[r2SCAN+rVV10] SiO2 (amorphous, surface OH: 4.1 nm⁻²), loss peak (mostly the O-H stretch of hydrogen-bonded OH bonded to Si; the higher in wavenumber of 2 such) in the infrared difference spectrum (after less before, reacting groups only, field normal to the surface, 20 cm-1 line width) of the step O-H* + SiMe3Cl → O-SiMe3* + HCl, supercell cross-section 1.5 nm² (remark: not checked against measurements; one small patch, and a learned potential made the glass; the product may have lower forms): IR band strength lost per cell, taken as that of one line with the same peak amplitude = 4.9 km/mol